Calculated properties

DFT-PBEsol gives monoclinic ordered MgGe0.5Sn0.25Si0.25N2 (C2) (remark: doubtful: it relaxed to a cell whose proportions differ from the given one's by over 8%) a harmonic average of the effective mass of holes over crystal directions of 0.643 m₀ and an enthalpy of mixing ΔH_mix from the I-4 end members Mg2GeSiN4 and Mg2GeSnN4 of 23.30 meV atom⁻¹. DFT-HSE06 predicts that an arsenic dopant on a phosphorus site in tetragonal CdPd5P (P4/mmm) (on 1 of 4 sublattice sites) has a density of states within about 0.4 eV of the Fermi energy of 0.258 states/eV per atom. DFT-HSE06 gives Mg3Lu4Co2 (P2/m) a density of states within about 0.4 eV of the Fermi energy of 0.541 states/eV per atom. MACE-MPA-0 (machine-learned potential) gives a (11-20) slab of rhombohedral ordered InAs0.4Sb0.6 (R-3m) (t_film = 6.1 Å) a surface energy σ of 0.30 J/m². DFT-PBEsol gives monoclinic Sn6In5 (C2/m) an enthalpy of formation of 0.03 eV per atom. DFT-PBEsol gives a (110) slab of tetragonal Co3Ir2 (I4/mmm) (t_film = 5.6 Å) a density of states within about 0.2 eV of the Fermi energy of 1.641 states/eV per atom, a spin polarization ratio near the Fermi energy of -26.76 % and a largest local magnetic moment (spin contribution) of 1.853 μ_B. HSEsol predicts that the (110) surface of Sc4RhGa3 (P4/mmm) (4.7 Å film) has a theoretical band gap of 0.00 eV. DFT-HSE06 gives Mg substituting for Au (site 3 of 3) in Ba2AgAu4Sb3 (C222) (1 in 12) a substitution energy E_sub of 0.33 eV. DFT-PBEsol gives a gold dopant on an indium site in Ni3Sn-type InTi3 (on 1 of 6 sublattice sites) a substitution energy E_sub of -0.03 eV. DFT-r2SCAN predicts that a neutral Br interstitial in LiBrF4 (I-4) (48-atom cell, from the pure elements) has a defect formation enthalpy ΔH_f of 2.11 eV. HISS+SOC predicts that Se substituting for Te in a sheet of GeTe (11.1% Se) (remark: doubtful) has an electron affinity (EA) of 3.50 eV. DFT-r2SCAN gives a neutral oxygen-site vacancy in tetragonal SnLa2CaO (P4/mmm) (periodic cell with 30 atoms) an average outward displacement of the defect's nearest neighbors of 0.009 Å and a largest host-atom relaxation distance of 0.152 Å.